DFT results

rev-vdW-DF2 gives SiCl2OH adsorbed on Mo/Si-terminated tetragonal MoSi2(110) (remark: some starts fell apart, so it may be short-lived) a net Bader charge on the adsorbate of -0.63 e, a work function change on adsorption (one adsorbate per 1.25 nm²) of 0.09 eV and a highest harmonic wavenumber of the adsorbate of 3696 cm-1.
rev-vdW-DF2 gives IrH(CO) adsorbed on Ir(111) a net Bader charge on the adsorbate of -0.08 e, a work function change on adsorption (one adsorbate per 1.03 nm²) of -0.14 eV and a highest harmonic wavenumber of the adsorbate of 1972 cm-1.
rev-vdW-DF2 gives the CHCC adsorbate on Co(0001) a net Bader charge on the adsorbate of -1.07 e, a work function change on adsorption (one adsorbate per 0.85 nm²) of -0.24 eV and a highest harmonic wavenumber of the adsorbate of 2987 cm-1.
r2SCAN+rVV10 gives the AsH3/β-Ga2O3(010) adsorption system, bare surface (molecular adsorption, coverage 0.73 nm⁻²) (remark: the surface is metastable, as it has a lower form; at best metastable, as a reacted form is lower in r2SCAN+rVV10) a net Bader charge on the adsorbate of 0.23 e and a vacuum level shift on adsorption of -0.72 eV.
rev-vdW-DF2 gives adsorbed SiH3SiH2SiH2 on the Si-terminated (011) surface of MnP-type RhSi (axis convention b < a < c) a net Bader charge on the adsorbate of 0.36 e, a work function change on adsorption (one adsorbate per 1.58 nm²) of -0.08 eV and a highest harmonic wavenumber of the adsorbate of 2112 cm-1.
rev-vdW-DF2 predicts that CHNH2 adsorbed on Al-terminated θ-CuAl2(001) has a net Bader charge on the adsorbate of -1.50 e, a work function change on adsorption (one adsorbate per 1.46 nm²) of -0.43 eV and a highest harmonic wavenumber of the adsorbate of 3346 cm-1.
rev-vdW-DF2 predicts that the CHCHC adsorbate on Rh(211) has a net Bader charge on the adsorbate of -0.47 e, a work function change on adsorption (one adsorbate per 1.07 nm²) of -0.29 eV and a highest harmonic wavenumber of the adsorbate of 3011 cm-1.
r2SCAN+rVV10 gives Ga(NMe2)3 adsorbed on bare bixbyite In2O3(111) (molecular adsorption, coverage 0.56 nm⁻²) (remark: the gap nearly closes, so it's sensitive to the cell and method) a net Bader charge on the adsorbate of 0.14 e and a vacuum level shift on adsorption of -0.53 eV.